crystal & space group & theory & PDOS(E_F) of yttrium 4d orbitals per eV per atom of Y & PDOS(E_F) of silver 4d orbitals per eV per atom of Ag \\
\hline
Y₄MgAg₃ & Pmmm & r2SCAN & 0.96 & 0.055 \\